compound & space group & theory & result \\
\hline
La₆SnAs₂Se₃ & C2/m, No. 12 & r²SCAN+rVV10 & La-5d N(E_F) per eV per La atom 0.50; La-4f N(E_F) per eV per La atom 0.084; Sn-5s N(E_F) per eV per Sn atom 0.001; Sn-5p N(E_F) per eV per Sn atom 0.23; As-4s N(E_F) per eV per As atom 0.001; As-4p N(E_F) per eV per As atom 0.061 \\
CeAsSe & Pnma, No. 62 & DFT (r2SCAN) & Ce-5d N(E_F) per eV per Ce atom 0.050; Ce-4f N(E_F) per eV per Ce atom 0.71; As-4s N(E_F) per eV per As atom 0.007; As-4p N(E_F) per eV per As atom 0.083; Se-4p N(E_F) per eV per Se atom 0.011 \\
La₃Y₂Sc & Cmmm, No. 65 & DFT (r2SCAN) & La-5d N(E_F) per eV per La atom 1.17; La-4f N(E_F) per eV per La atom 0.13; Y-4d N(E_F) per eV per Y atom 1.08; Sc-3d N(E_F) per eV per Sc atom 0.99 \\
DyRu₂Ge₂ & I4/mmm, No. 139 & DFT (r2SCAN) & Dy-5d N(E_F) per eV per Dy atom 0.49; Ru-4d N(E_F) per eV per Ru atom 0.57; Ge-4s N(E_F) per eV per Ge atom 0.029; Ge-4p N(E_F) per eV per Ge atom 0.16 \\
Dy₆Co₂Al & Immm, No. 71 & DFT (r2SCAN) & Dy-5d N(E_F) per eV per Dy atom 0.59; Co-3d N(E_F) per eV per Co atom 0.44; Al-3p N(E_F) per eV per Al atom 0.31 \\
Ta₂Nb & I4/mmm, No. 139 & DFT (r2SCAN) & Ta-5d N(E_F) per eV per Ta atom 1.09; Nb-4d N(E_F) per eV per Nb atom 1.12 \\
Ta3V7Si6 & P-62m & DFT (r2SCAN) & Ta-5d N(E_F) per eV per Ta atom 0.48; V-3d N(E_F) per eV per V atom 0.89; Si-3p N(E_F) per eV per Si atom 0.063 \\
Fe₄BiSb₁₂ & Im3̄, No. 204 & DFT (r2SCAN) & Fe-3d N(E_F) per eV per Fe atom 0.45; Bi-6s N(E_F) per eV per Bi atom 0.011; Bi-6p N(E_F) per eV per Bi atom 0.81; Sb-5s N(E_F) per eV per Sb atom 0.019; Sb-5p N(E_F) per eV per Sb atom 0.16 \\
Ni₄AlGe₃ & Cm, No. 8 & DFT (r2SCAN) & Ni-3d N(E_F) per eV per Ni atom 0.55; Al-3p N(E_F) per eV per Al atom 0.19; Ge-4s N(E_F) per eV per Ge atom 0.046; Ge-4p N(E_F) per eV per Ge atom 0.31 \\
CaCo₂ZnGe₂ & P3̄m1, No. 164 & DFT (r2SCAN) & Ca-3d N(E_F) per eV per Ca atom 0.21; Co-3d N(E_F) per eV per Co atom 0.61; Zn-3d N(E_F) per eV per Zn atom 0.017; Ge-4s N(E_F) per eV per Ge atom 0.019; Ge-4p N(E_F) per eV per Ge atom 0.26 \\
Ta₆MoOs & I4/mmm, No. 139 & DFT (r2SCAN) & Ta-5d N(E_F) per eV per Ta atom 0.51; Mo-4d N(E_F) per eV per Mo atom 0.40; Os-5d N(E_F) per eV per Os atom 0.22 \\
Cs₅PtAs₂ & P6₃/mmc, No. 194 & r²SCAN+rVV10 & Pt-5d N(E_F) per eV per Pt atom 1.22; As-4s N(E_F) per eV per As atom 0.005; As-4p N(E_F) per eV per As atom 1.21 \\
Sc₂PdCu₂ & P4/mbm, No. 127 & DFT (r2SCAN) & Sc-3d N(E_F) per eV per Sc atom 1.17; Pd-4d N(E_F) per eV per Pd atom 0.13; Cu-3d N(E_F) per eV per Cu atom 0.081 \\
Sc₃Ni₂In & P4/mmm, No. 123 & DFT (r2SCAN) & Sc-3d N(E_F) per eV per Sc atom 0.59; Ni-3d N(E_F) per eV per Ni atom 0.46; In-5s N(E_F) per eV per In atom 0.031; In-5p N(E_F) per eV per In atom 0.32 \\
Sc4MgAl3 & P4/mmm & DFT (r2SCAN) & Sc-3d N(E_F) per eV per Sc atom 0.83; Al-3p N(E_F) per eV per Al atom 0.15 \\
CaY₅Pd₆ & Immm, No. 71 & DFT (r2SCAN) & Ca-3d N(E_F) per eV per Ca atom 0.29; Y-4d N(E_F) per eV per Y atom 0.67; Pd-4d N(E_F) per eV per Pd atom 0.14 \\
TiIrPtZn & I4̄m2, No. 119 & DFT (r2SCAN) & Ti-3d N(E_F) per eV per Ti atom 0.55; Ir-5d N(E_F) per eV per Ir atom 0.21; Pt-5d N(E_F) per eV per Pt atom 0.13; Zn-3d N(E_F) per eV per Zn atom 0.010 \\
Mn₅As & Cmmm, No. 65 & DFT (r2SCAN) & Mn-3d N(E_F) per eV per Mn atom 0.49; As-4s N(E_F) per eV per As atom 0.017; As-4p N(E_F) per eV per As atom 0.19 \\
YRu₂AlC & Cmcm, No. 63 & DFT (r2SCAN) & Y-4d N(E_F) per eV per Y atom 0.66; Ru-4d N(E_F) per eV per Ru atom 1.22; Al-3p N(E_F) per eV per Al atom 0.41; C-2p N(E_F) per eV per C atom 0.25 \\
Sc4IrGa3 & Pmm2 & DFT (r2SCAN) & Sc-3d N(E_F) per eV per Sc atom 0.77; Ir-5d N(E_F) per eV per Ir atom 0.44; Ga-4s N(E_F) per eV per Ga atom 0.020; Ga-4p N(E_F) per eV per Ga atom 0.34 \\
VPd12Te3 & P4/mmm & DFT (r2SCAN) & V-3d N(E_F) per eV per V atom 1.51; Pd-4d N(E_F) per eV per Pd atom 0.75; Te-5s N(E_F) per eV per Te atom 0.063; Te-5p N(E_F) per eV per Te atom 1.04 \\
Ni₅Cu₃ & Cmmm, No. 65 & DFT (r2SCAN) & Ni-3d N(E_F) per eV per Ni atom 0.92; Cu-3d N(E_F) per eV per Cu atom 0.20 \\
Ba₃Ag₉Al₂ & Immm, No. 71 & DFT (r2SCAN) & Ba-5d N(E_F) per eV per Ba atom 0.69; Ag-4d N(E_F) per eV per Ag atom 0.048; Al-3p N(E_F) per eV per Al atom 0.96 \\
Ti₅In₄ & I4/mmm, No. 139 & DFT (r2SCAN) & Ti-3d N(E_F) per eV per Ti atom 0.79; In-5s N(E_F) per eV per In atom 0.019; In-5p N(E_F) per eV per In atom 0.16 \\